Calculated properties

At the r²SCAN+SOC level, Al₂ZnBa₂ (space group C2/m, monoclinic) shows an electronic DOS in a window of about ±0.4 eV centered on the Fermi energy of 0.706 states/eV per atom.